DFT-r2SCAN predicts that Sr2AgCuO4 (P4/mmm) has a root-mean-square displacement of silver along the c axis at 298 K of 0.120 Å, a u_rms,⊥c(Ag, 298 K) of 0.063 Å, a root-mean-square displacement of strontium along the c axis at 298 K of 0.076 Å, a u_rms,⊥c(Sr, 298 K) of 0.080 Å, a root-mean-square displacement of copper along the c axis at 298 K of 0.084 Å and a u_rms,⊥c(Cu, 298 K) of 0.062 Å.
r2SCAN+U gives FeYSr3O6 (R-3c) a root-mean-square displacement of oxygen along the c axis at 298 K of 0.077 Å and a u_rms,⊥c(O, 298 K) of 0.087 Å.
DFT-r2SCAN gives SrSc2O4 (Cmcm) an rms displacement of Sr along the a axis at 298 K of 0.062 Å, a Sr rms displacement from equilibrium along b, ⟨u_b²⟩^(1/2), at 298 K of 0.074 Å, a root-mean-square displacement of strontium along the c axis at 298 K of 0.078 Å, an rms displacement of Sc along the a axis at 298 K of 0.069 Å, a Sc rms displacement from equilibrium along b, ⟨u_b²⟩^(1/2), at 298 K of 0.063 Å and a root-mean-square displacement of scandium along the c axis at 298 K of 0.064 Å.
r2SCAN+U+rVV10 predicts that N2H7VO5P (P2_1) has an rms displacement of V along the a axis at 298 K of 0.101 Å, a V rms displacement from equilibrium along b, ⟨u_b²⟩^(1/2), at 298 K of 0.090 Å, a root-mean-square displacement of vanadium along the c axis at 298 K of 0.099 Å, an rms displacement of P along the a axis at 298 K of 0.092 Å, a P rms displacement from equilibrium along b, ⟨u_b²⟩^(1/2), at 298 K of 0.085 Å and a root-mean-square displacement of phosphorus along the c axis at 298 K of 0.094 Å.
DFT-r2SCAN gives ilmenite TiCdO3 a root-mean-square displacement of cadmium along the c axis at 298 K of 0.083 Å, a u_rms,⊥c(Cd, 298 K) of 0.079 Å, a root-mean-square displacement of titanium along the c axis at 298 K of 0.072 Å, a u_rms,⊥c(Ti, 298 K) of 0.067 Å, a root-mean-square displacement of oxygen along the c axis at 298 K of 0.086 Å and a u_rms,⊥c(O, 298 K) of 0.079 Å.
r2SCAN+rVV10 predicts that Zn2P2Se6 (R-3) has a root-mean-square displacement of zinc along the c axis at 298 K of 0.192 Å, a u_rms,⊥c(Zn, 298 K) of 0.132 Å, a root-mean-square displacement of phosphorus along the c axis at 298 K of 0.137 Å, a u_rms,⊥c(P, 298 K) of 0.086 Å, a root-mean-square displacement of selenium along the c axis at 298 K of 0.146 Å and a u_rms,⊥c(Se, 298 K) of 0.103 Å.
DFT-r2SCAN predicts that Ba2Ir3O8 (C2/m) has an rms displacement of O along the a axis at 298 K of 0.103 Å, an O rms displacement from equilibrium along b, ⟨u_b²⟩^(1/2), at 298 K of 0.086 Å and a root-mean-square displacement of oxygen along the c axis at 298 K of 0.088 Å.
r2SCAN+U predicts that double perovskite MnNiSm2O6 has an rms displacement of Sm along the a axis at 298 K of 0.067 Å, a Sm rms displacement from equilibrium along b, ⟨u_b²⟩^(1/2), at 298 K of 0.065 Å, a root-mean-square displacement of samarium along the c axis at 298 K of 0.065 Å, an rms displacement of Ni along the a axis at 298 K of 0.061 Å, a Ni rms displacement from equilibrium along b, ⟨u_b²⟩^(1/2), at 298 K of 0.061 Å and a root-mean-square displacement of nickel along the c axis at 298 K of 0.059 Å.
DFT-r2SCAN predicts that Ni5Sc9Ge8 (Immm) has an rms displacement of Sc along the a axis at 298 K of 0.082 Å, a Sc rms displacement from equilibrium along b, ⟨u_b²⟩^(1/2), at 298 K of 0.082 Å, a root-mean-square displacement of scandium along the c axis at 298 K of 0.075 Å, an rms displacement of Ni along the a axis at 298 K of 0.079 Å, a Ni rms displacement from equilibrium along b, ⟨u_b²⟩^(1/2), at 298 K of 0.078 Å and a root-mean-square displacement of nickel along the c axis at 298 K of 0.111 Å.
r2SCAN+rVV10 gives BiAgBaSe3 (P2_1/m) an rms displacement of Ag along the a axis at 298 K of 0.167 Å, an Ag rms displacement from equilibrium along b, ⟨u_b²⟩^(1/2), at 298 K of 0.138 Å, a root-mean-square displacement of silver along the c axis at 298 K of 0.129 Å, an rms displacement of Ba along the a axis at 298 K of 0.122 Å, a Ba rms displacement from equilibrium along b, ⟨u_b²⟩^(1/2), at 298 K of 0.096 Å and a root-mean-square displacement of barium along the c axis at 298 K of 0.115 Å.
DFT-r2SCAN predicts that SnAuY (P6_3mc) has a root-mean-square displacement of yttrium along the c axis at 298 K of 0.083 Å, a u_rms,⊥c(Y, 298 K) of 0.085 Å, a root-mean-square displacement of gold along the c axis at 298 K of 0.109 Å, a u_rms,⊥c(Au, 298 K) of 0.090 Å, a root-mean-square displacement of tin along the c axis at 298 K of 0.083 Å and a u_rms,⊥c(Sn, 298 K) of 0.080 Å.
r2SCAN+U predicts that RuPtCoO6 (P-31c) has a root-mean-square displacement of oxygen along the c axis at 298 K of 0.081 Å and a u_rms,⊥c(O, 298 K) of 0.074 Å.
DFT-r2SCAN predicts that ScCuBaS3 (Cmcm) has an rms displacement of Sc along the a axis at 298 K of 0.086 Å, a Sc rms displacement from equilibrium along b, ⟨u_b²⟩^(1/2), at 298 K of 0.092 Å, a root-mean-square displacement of scandium along the c axis at 298 K of 0.081 Å, an rms displacement of S along the a axis at 298 K of 0.085 Å, a S rms displacement from equilibrium along b, ⟨u_b²⟩^(1/2), at 298 K of 0.088 Å and a root-mean-square displacement of sulfur along the c axis at 298 K of 0.084 Å.
DFT-r2SCAN gives GaNa2KO3 (Pnma) an rms displacement of K along the a axis at 298 K of 0.092 Å, a K rms displacement from equilibrium along b, ⟨u_b²⟩^(1/2), at 298 K of 0.141 Å, a root-mean-square displacement of potassium along the c axis at 298 K of 0.166 Å, an rms displacement of Na along the a axis at 298 K of 0.143 Å, a Na rms displacement from equilibrium along b, ⟨u_b²⟩^(1/2), at 298 K of 0.115 Å and a root-mean-square displacement of sodium along the c axis at 298 K of 0.099 Å.
DFT-r2SCAN predicts that CdCN2 (R-3m) has a root-mean-square displacement of cadmium along the c axis at 298 K of 0.094 Å, a u_rms,⊥c(Cd, 298 K) of 0.096 Å, a root-mean-square displacement of carbon along the c axis at 298 K of 0.082 Å, a u_rms,⊥c(C, 298 K) of 0.098 Å, a root-mean-square displacement of nitrogen along the c axis at 298 K of 0.084 Å and a u_rms,⊥c(N, 298 K) of 0.116 Å.
DFT-r2SCAN gives beta-FeP4 an rms displacement of Fe along the a axis at 298 K of 0.051 Å, a Fe rms displacement from equilibrium along b, ⟨u_b²⟩^(1/2), at 298 K of 0.049 Å, a root-mean-square displacement of iron along the c axis at 298 K of 0.052 Å, an rms displacement of P along the a axis at 298 K of 0.057 Å, a P rms displacement from equilibrium along b, ⟨u_b²⟩^(1/2), at 298 K of 0.059 Å and a root-mean-square displacement of phosphorus along the c axis at 298 K of 0.061 Å.